Simulation summary

compound & space group & method & result \\
\hline
PtCuAu3 & C2/c & r2SCAN & Pt 5d PDOS per atom integrated over occupied states 9.2; Pt 5d-band center vs. E$_F$ (occupied states) -2.61 eV; Cu 3d PDOS per atom integrated over occupied states 9.8; Cu 3d-band center vs. E$_F$ (occupied states) -2.26 eV; Au 5d PDOS per atom integrated over occupied states 9.7; Au 5d-band center vs. E$_F$ (occupied states) -4.45 eV \\
tetragonal V-Mo-Co compound VMoCo$_6$ & P4/mmm, No. 123 & r2SCAN & V 3d PDOS per atom integrated over occupied states 3.9; V 3d-band center vs. E$_F$ (occupied states) -2.77 eV; Mo 4d PDOS per atom integrated over occupied states 5.3; Mo 4d-band center vs. E$_F$ (occupied states) -3.77 eV; Co 3d PDOS per atom integrated over occupied states 7.9; Co 3d-band center vs. E$_F$ (occupied states) -2.17 eV \\
tetragonal Mg-Ag-Ga compound MgAg$_9$Ga$_2$ & P4/mmm, No. 123 & r2SCAN & Ag 4d PDOS per atom integrated over occupied states 9.8; Ag 4d-band center vs. E$_F$ (occupied states) -5.11 eV; Ga 4s PDOS per atom integrated over occupied states 1.5; Ga 4s-band center vs. E$_F$ (occupied states) -6.36 eV; Ga 4p PDOS per atom integrated over occupied states 2.6; Ga 4p-band center vs. E$_F$ (occupied states) -3.31 eV \\
β-CaB$_4$O$_7$ & - & r2SCAN & B 2p PDOS per atom integrated over occupied states 1.1; boron 2p band centre (filled states only, valence band top at zero) -5.91 eV; O 2p PDOS per atom integrated over occupied states 4.9; oxygen 2p band centre (filled states only, valence band top at zero) -3.45 eV \\
stannite Cu2CdGeSe4 & I-42m & r2SCAN & Ge 4p PDOS per atom integrated over occupied states 2.2; Se 4p PDOS per atom integrated over occupied states 4.7; selenium 4p band centre (filled states only, valence band top at zero) -3.66 eV \\
orthorhombic Sr-Ni-Sn compound SrNiSn$_2$ & Pnma, No. 62 & r2SCAN & Ni 3d PDOS per atom integrated over occupied states 9.0; Ni 3d-band center vs. E$_F$ (occupied states) -1.76 eV; Sn 5s PDOS per atom integrated over occupied states 1.6; Sn 5s-band center vs. E$_F$ (occupied states) -7.36 eV; Sn 5p PDOS per atom integrated over occupied states 3.1; Sn 5p-band center vs. E$_F$ (occupied states) -2.49 eV \\
orthorhombic Sc-Zn compound ScZn$_3$ & Cmcm, No. 63 & r2SCAN & Sc 3d PDOS per atom integrated over occupied states 2.4; Sc 3d-band center vs. E$_F$ (occupied states) -1.62 eV; Zn 3d PDOS per atom integrated over occupied states 10; Zn 3d-band center vs. E$_F$ (occupied states) -7.48 eV \\
tetragonal Rh-Ir compound RhIr$_2$ & P4/mmm, No. 123 & r2SCAN & Rh 4d PDOS per atom integrated over occupied states 8.1; Rh 4d-band center vs. E$_F$ (occupied states) -3.37 eV; Ir 5d PDOS per atom integrated over occupied states 7.8; Ir 5d-band center vs. E$_F$ (occupied states) -3.87 eV \\
monoclinic C$_8$H$_6$Br$_2$CuN$_2$ & C2/m, No. 12 & r²SCAN+rVV10 & Cu 3d PDOS per atom integrated over occupied states 9.4; copper 3d band centre (filled states only, valence band top at zero) -2.28 eV; C 2p PDOS per atom integrated over occupied states 2.7; carbon 2p band centre (filled states only, valence band top at zero) -5.30 eV; N 2p PDOS per atom integrated over occupied states 3.5; nitrogen 2p band centre (filled states only, valence band top at zero) -5.64 eV \\
Sc6Ru7Ga16 & Fm-3m & r2SCAN & Sc 3d PDOS per atom integrated over occupied states 1.9; Sc 3d-band center vs. E$_F$ (occupied states) -2.01 eV; Ru 4d PDOS per atom integrated over occupied states 7.5; Ru 4d-band center vs. E$_F$ (occupied states) -2.26 eV; Ga 4s PDOS per atom integrated over occupied states 1.0; Ga 4s-band center vs. E$_F$ (occupied states) -7.06 eV \\
triclinic KHC$_4$O$_4$Cl$_2$ & P1, No. 1 & r2SCAN & K 3p PDOS per atom integrated over occupied states 6.0; potassium 3p band centre (filled states only, valence band top at zero) -11.54 eV; H 1s PDOS per atom integrated over occupied states 0.4; hydrogen 1s band centre (filled states only, valence band top at zero) -8.74 eV; C 2p PDOS per atom integrated over occupied states 2.1; carbon 2p band centre (filled states only, valence band top at zero) -5.64 eV \\
K3Tl2O4 & C2/c & r2SCAN & K 3p PDOS per atom integrated over occupied states 5.9; K 3p-band center vs. E$_F$ (occupied states) -14.54 eV; Tl 6s PDOS per atom integrated over occupied states 1.0; Tl 6s-band center vs. E$_F$ (occupied states) -6.57 eV; Tl 6p PDOS per atom integrated over occupied states 0.8; Tl 6p-band center vs. E$_F$ (occupied states) -3.86 eV \\